Simulation summary

Calculations on the etch step (*C)2CH2 + H(g) → (*C)CH3 + *C• (H• breaking the C-C back bond; once the site has reacted with 1 H2) on diamond(111), with one H on each top C atom (0.88 nm² cell) with transition-state theory on HSE06-D3(BJ)//r2SCAN+rVV10 (remark: this method missed its lab check on barriers; semilocal DFT tends to lower or remove radicals' barriers) yield a log10 r (r in s⁻¹ per free site) from the gas phase at 1 Torr, 25 °C of -13.6, a log10 r (r in s⁻¹ per free site) from the gas phase at 1 Torr, 250 °C of -5.6 and a log10 r (r in s⁻¹ per free site) from the gas phase at 1 Torr, 600 °C of -1.3.

Calculations on an O atom (bonded to 4 Zn; 3.08 Å from the defect) at interstitial H (charge -1; as a hydroxyl; nearest metals Zn at 2.4 Å, Ga at 2.4 Å, Zn at 2.5 Å, Zn at 2.6 Å and Ga at 2.6 Å) in amorphous In-Ga-Zn oxide (In:Ga:Zn = 1:3:6) with LAK on r2SCAN geometries (remark: such values missed their lab check; a learned potential made the glass; metals trap two of the electrons, and in HSE06 such forms are almost never as stable as charge +1; includes a lasting rearrangement of the glass) yield a nuclear quadrupole coupling constant C_Q of ¹⁷O of 3.72 MHz.

Calculations on an O dangling bond (backed by one Si) near the interface of SiO2 on 3C-SiC(001) (3.6 Å into the amorphous SiO2 from interface 1, Fermi level at the VBM of 3C-SiC, against H2 molecules) with HSE06 (remark: one site in one model; its depth differs with its charge; not checked against measurements) yield a formation energy of the defect in charge state -1 relative to the same site passivated by hydrogen of 4.56 eV.

With PBEsol ΔSCF on r2SCAN+rVV10 geometries, we obtain for a surface Hf atom (bonded to 3 O and 4 F, and to F of the adsorbate; 2.1 Å below the adsorbate-free surface's top heavy atom) beside intact adsorbed XeF2 on fluorinated m-HfO<sub>2</sub>(-111) at a coverage of 18.3 F atoms nm⁻² (coverage 0.76 per nm²) (remark: its lab check passed, but had no case like this; the surface is metastable, as it has a lower form; a bond of the surface opens; less sure for a transition metal in a compound) an E<sub>B</sub>(Hf 4f7/2) − E<sub>B</sub>(substrate Hf 4f7/2) of 1.00 eV.

With HSE06 ΔSCF on r2SCAN+rVV10 geometries, we obtain for an N atom (in C8H24N4Ta; bonded to 2 C and Ta, and to Ti of the surface; one of 3 alike) of the adsorbed product of the step Ta(NMe2)5 → Ta(NMe2)4* + NMe2* on bare anatase TiO2(101) (coverage 0.86 per nm²) (remark: not checked against measurements; the product may have lower forms) a N 1s core-level shift vs. N bonded to 2 C and Ta in gas-phase Ta(NMe2)5, averaged over 5 such atoms of 0.83 eV.

Calculations on the Si<sub>2</sub>Cl<sub>6</sub>* → 2 SiCl<sub>3</sub>* reaction on the mixed nickel/silicon-terminated NiSi(111) carrying 2.6 PF<sub>3</sub> nm⁻² (1.16 nm² cell) with RPBE//rev-vdW-DF2 (remark: only an estimate, as no saddle converged; the clean surface's value is doubtful; further bonds break past the saddle; it binds differently on the clean surface) yield a transition-state energy relative to that on the clean surface, both referenced to the gas phase of 1.90 eV.

With r2SCAN+rVV10//rev-vdW-DF2, we obtain for conversion of one W(C<sub>6</sub>H<sub>6</sub>)<sub>2</sub>(g) with 6 HCHO(g) to W(s), releasing 6 C<sub>2</sub>H<sub>2</sub>(g), 6 CO(g) and 6 H<sub>2</sub>(g) (remark: this method missed its lab check, putting depositions too far uphill) an electronic energy change of the reaction, ΔE of 15.10 eV, a Gibbs reaction energy at 200 °C, all gases at 1 bar each of 5.74 eV, a Gibbs reaction energy at 300 °C, all gases at 1 bar each of 4.11 eV and a Gibbs reaction energy at 400 °C, all gases at 1 bar each of 2.46 eV.

With r2SCAN, we obtain for a Si vacancy near the interface of HfO<sub>2</sub>/SiO<sub>2</sub> on Si<sub>0.75</sub>Ge<sub>0.25</sub>(001) pseudomorphically strained to Si (7.3 Å into the Si0.75Ge0.25 from interface 1, the upper (001) face of Si0.75Ge0.25 against SiO2, at a site bonded to 2 Ge + 2 Si) (remark: one site in one model; shallow levels aren't counted) a q(E<sub>F</sub> = E<sub>VBM</sub>), Si<sub>0.75</sub>Ge<sub>0.25</sub> of 0.00 e and a thermodynamically stable charge state at E<sub>F</sub> = E<sub>CBM</sub> in Si<sub>0.75</sub>Ge<sub>0.25</sub> of -2 e.

With LDA, we obtain for Sb-doped wurtzite GaN with Sb on 16.7% of cation sites (stress-free, one quasi-random Ga40Sb8N48 cell, uniform polarization reversal through the layered hexagonal structure) (remark: not checked against measurements; an electronic state is unsure; a structure has almost no gap, so the k-mesh may be too coarse) an energy difference between the reversed and initial states at fixed dopant positions of 10.7 meV per formula unit.

With RPBE on r2SCAN geometries, we obtain for a Zr atom occupying a Ti lattice site in titanium monosilicide (space group Pnma) (remark: not checked against measurements) a solution energy of Zr relative to bulk Zr and bulk Ti of -0.08 eV.

Calculations on an O atom (bonded to 2 In and 2 Ga; 3.10 Å from the defect) at interstitial H (charge +1; as a hydroxyl; nearest metals Ga at 2.3 Å, In at 2.6 Å, Ga at 2.8 Å, Ga at 2.8 Å and Ga at 2.9 Å) in amorphous indium gallium zinc oxide with an atomic ratio of In:Ga:Zn = 1:2:1 with LAK on r2SCAN geometries (remark: such values missed their lab check; a learned potential made the glass; the sign means little, as η is near 1) yield a nuclear quadrupole coupling constant C_Q of ¹⁷O of -3.23 MHz.

With DD-RSH-CAM, we obtain for P at an interstitial site in GeAsSe (space group Pnna) (remark: a lower state may be missing; the guest may have taken a host atom's site; a charge may not be stable; this method missed its lab check) a (2+/3+) CTL above the VBM of 0.28 eV, a (2+/3+) CTL below the CBM of 2.18 eV, a (0/+) CTL above the VBM of 0.98 eV and a (0/+) CTL below the CBM of 1.48 eV.

With r2SCAN ΔSCF, we obtain for a Zr atom occupying an Y lattice site adjacent to a vacancy on the O sublattice in cubic yttrium oxide (charge +1, on the Y site with 6 O at 2.25 to 2.33 Å, atom: O with 1 Zr at 2.08 Å and 3 Y at 2.33 to 2.39 Å, 2.1 Å from the defect) (remark: such values missed their lab check) an O 1s binding energy shift with respect to the pristine bulk of 0.55 eV, an initial-state component of the oxygen 1s XPS chemical shift, referenced to the defect-free host of 0.69 eV and a final-state relaxation contribution to the O 1s BE shift from the perfect-lattice value of -0.14 eV.

With r2SCAN with semicore states, we obtain for an O atom (bonded to 1 In and 2 Ga at 1.87 to 2.29 Å) in amorphous In-Ga oxide (In:Ga = 2:1) (defect-free, quenched sample 8) (remark: such values missed their lab check; a learned potential made the glass) a nuclear quadrupole coupling constant C_Q of ¹⁷O of 2.39 MHz.

With PBEsol, we obtain for the band of the O-H stretch of OH bonded to Ga (one mode per cell) at the reacting site before the step O-H* + HfCl4 → O-HfCl3* + HCl on InGaZnO<sub>4</sub> (amorphous, surface OH: 6.9 nm⁻²) (1.2 nm² cell) (remark: one small patch, and a learned potential made the glass) an average length of the bonds undergoing the stretching vibration of 0.971 Å.

With ωB97M-V/SMD//B3LYP-D4, we obtain for the intermediate in the aqueous cleavage of the Si-N bond of Si(OH)3-NHSiH3 (a cluster model of silicon nitride) by water (6 further explicit waters, in pure water, associative path; at this point: adduct) a WBI(Si–N_leaving) of 0.41, a q<sub>IAO</sub>(central Si) of 1.82 e and a q<sub>IAO</sub>(leaving N) of -0.93 e.

With r2SCAN, we obtain for hydrogen interstitial (H_i) in amorphous In-Al oxide with In:Al = 2:1 (charge -1, as a hydroxyl whose O is bonded to In at 2.18 Å, In at 2.19 Å, In at 2.59 Å, with the next O 2.09 Å from H) (remark: a learned potential made the glass; this method's wavenumbers just missed their lab check) a harmonic O-H stretching frequency of 3642 cm⁻¹, a r(O–H) of 0.970 Å and a net Bader charge of H of 0.60 e.

Calculations on the reaction O2* → 2 O* on Si-terminated Mo3Si(110) precovered with 17.0 O per nm² (1.35 nm² cell) with optB88-vdW//rev-vdW-DF2 (remark: the same calculation in rev-vdW-DF2 missed its lab check on clean surfaces' barriers; the surface itself rearranges; the layer rearranges into a lower form than its reference; an adsorbed state may be short-lived; it may split as it lands; the layer has a lower arrangement that the search missed; counts from the reactant's rearranged layer; the search may have missed a lower arrangement of the layer; may include a further rebuilding of the surface) yield an E<sub>TS</sub> − E<sub>IS</sub>, with the adsorbed reactant as initial state of 0.47 eV.

With PBEsol on r2SCAN+rVV10 geometries, we obtain for a ferroelectric o-phase (Pca21) Hf<sub>0.5</sub>Zr<sub>0.5</sub>O<sub>2</sub> (001) layer between two grounded Ti-terminated TiN (111) contacts (8 cation planes thick, ordered alloy, rock-salt TiN strained to fit the film, abrupt single-domain model, polarization counted from cubic fluorite, with La in place of all the outermost cations and 1/2 O removed for each outermost cation at its top interface, polarized away from the top interface) (remark: the same calculation in HSE06 missed its lab check; the film became distorted at an interface) an n-type Schottky barrier with polarisation pointing away from the interface of 1.60 eV, an electron barrier height for polarization directed toward the interface of 0.26 eV, a φ<sub>Bp</sub> at the interface where P points from the electrode into the film of 2.42 eV and a p-type SBH (polarization into the interface) of 3.77 eV.

Calculations on a regular Ge-Ge bond with added H near the interface of GeO2 on Ge(001) (1.1 Å into the Ge from interface 1) with r2SCAN (remark: one site in one model; the passivant doesn't stay bonded at the defect; the defect moves or rebonds away from this site; includes a wider rearrangement of the stack; not checked against measurements) yield a passivation energy relative to H<sub>2</sub> molecules (negative if exothermic) with the Fermi level at Ge midgap of 0.01 eV.

Calculations on amorphous InGaZnO<sub>4</sub> with one added Ir atom (charge -1, Fermi level at mid-gap, mean over cells' lowest sites) with DD-PBE0 on r2SCAN geometries (remark: not checked against measurements; a learned potential made the glass; charge or spin leaves the guest in some cells; an electronic state is unsure) yield an E<sub>sol</sub> (ref. free Ir atom) of -2.13 eV.

With dielectric-dependent range-separated hybrid r2SCAN, we obtain for the Hf_W-V_Se defect pair in a free-standing 2H-WSe<sub>2</sub> monolayer (remark: a charge is only barely stable; such values missed their lab check) a (0/+) CTL above the VBM of 0.13 eV, a (0/+) CTL below the CBM of 2.45 eV and a CTL (+1/0) w.r.t. vacuum of -5.64 eV.

With r2SCAN, we obtain for Ta4N3 (space group I4/mmm) a lattice constant a of 4.386 Å and a unit-cell parameter c of 8.591 Å.

With r2SCAN, we obtain for a Sc atom occupying an Al lattice site adjacent to interstitial N in wurtzite aluminum nitride (in its lowest form at each charge) (remark: not checked against measurements) a lowest principal value of the elastic dipole tensor for q = -1, E<sub>F</sub> = E<sub>VBM</sub> (positive = expansive) of 6.9 eV, an intermediate principal value of the elastic dipole tensor (positive = expansive) for charge state -1, Fermi level at the VBM of 30.9 eV and a P<sub>1</sub> in the -1 charge state for E<sub>F</sub> = E<sub>v</sub> (elastic dipole principal values ordered P<sub>1</sub> ≥ P<sub>2</sub> ≥ P<sub>3</sub>, positive for dilatation of the crystal) of 31.2 eV.

Calculations on Al on the As site in B3 aluminum arsenide (net spin 3 μB at charge +1 and 2 μB at charge 0) with r2SCAN (remark: such barriers missed their lab check, and real ones can be far lower) yield an activation barrier for capture of an electron at charge +1, Marcus model of 0.95 eV and a Marcus barrier for hole capture in charge state 0 of 0.07 eV.

With r2SCAN, we obtain for the Ru-O pair (Ru on Rh's site and interstitial O) in Rh (space group Fm-3m) (108-site supercell, 1.91 Å apart, sharing no host neighbours, O beside 3 Rh) a d<sub>min</sub>(O-Rh) of 1.92 Å.

Calculations on N adsorbed on clean Ir(100), coverage 6.8 nm⁻² (1.18 nm² cell) with r2SCAN+rVV10 yield a mean Bader charge before modification of surface Ir bonded to 1 N of the added atoms of -0.06 e, a ⟨q<sub>Bader</sub>⟩ after modification, surface Ir coordinated by 1 added N of 0.25 e, an initial mean bond distance to back-bonded Ir neighbours, intact bonds, for surface Ir that takes up 1 added N of 2.673 Å and an average length of the unbroken Ir–Ir back bonds after surface modification, for surface Ir atoms with 1 added N attached of 2.734 Å.

With collision-limit rate theory on PW6B95-D3(BJ)//ωB97X-D3(BJ), we obtain for the gas-phase protolysis Ir(acac)(CO)2 + CH3CH(CH3)OH → Ir(CH3CH(CH3)O)(CO)2 + Hacac (Hacac: acetylacetone (enol), acac: acetylacetonate) (remark: the same calculation in ωB97M-V missed its lab check on rates; no saddle was found, and the real rate may be far lower) a log10 of an upper bound on the high-pressure-limit rate coefficient in cm³ molecule⁻¹ s⁻¹ at 100 °C of -27.0, a log10 of an upper bound on the high-pressure-limit rate coefficient in cm³ molecule⁻¹ s⁻¹ at 200 °C of -22.9, a log10 of an upper bound on the high-pressure-limit rate coefficient in cm³ molecule⁻¹ s⁻¹ at 300 °C of -20.3 and a log10 of an upper bound on the high-pressure-limit rate coefficient in cm³ molecule⁻¹ s⁻¹ at 400 °C of -18.5.

Calculations on an ordered monolayer of the phosphonic acid C4H11O3P (R-PO(OH)2 → RPO3H* + ½ H2, R = butyl) on unmodified NiAl (110) surface (3.46 molecules per nm², 2 per cell) with r2SCAN+rVV10 on rev-vdW-DF2 geometries (remark: this kind of calculation missed its lab check; such changes were mostly too negative) yield an overlayer-induced change in work function ΔW of -1.83 eV.

With r2SCAN, we obtain for a Li atom occupying a Ga lattice site adjacent to a Si atom occupying a Ga lattice site in hexagonal gallium nitride (charge 0, Cs symmetry, local vibrational mode: the 10th highest of 11, in a phonon gap) (remark: its lab check passed, but had no case like this) a change in harmonic vibrational wavenumber on substituting ⁶Li for ⁷Li in the defect of 9.1 cm⁻¹.

With collision-limit rate theory on CCSD(T)//ωB97X-D3(BJ), we obtain for the bimolecular gas-phase abstraction step Br + AlH(CH<sub>3</sub>)<sub>2</sub> → Al(CH<sub>3</sub>)<sub>2</sub> + HBr (remark: this method's rates of abstraction were about tenfold off measurements; no saddle was found, and the real rate may be far lower; the pair may be trapped as a complex) a log10 of an upper bound on the high-pressure-limit rate coefficient in cm³ molecule⁻¹ s⁻¹ at 100 °C of -9.4, a log10 of an upper bound on the high-pressure-limit rate coefficient in cm³ molecule⁻¹ s⁻¹ at 200 °C of -9.4, a log10 of an upper bound on the high-pressure-limit rate coefficient in cm³ molecule⁻¹ s⁻¹ at 300 °C of -9.3 and a log10 of an upper bound on the high-pressure-limit rate coefficient in cm³ molecule⁻¹ s⁻¹ at 400 °C of -9.3.

Calculations on polar orthorhombic (Pca21) Hf0.75Zr0.25O2 with Ba on 6.25% of the cation sites and compensating vacancies on 3.12% of the O sites (stress-free, one quasi-random Hf23Zr7Ba2O62 cell) with PBEsol (remark: not checked against measurements) yield a mean optical dielectric constant of 5.16.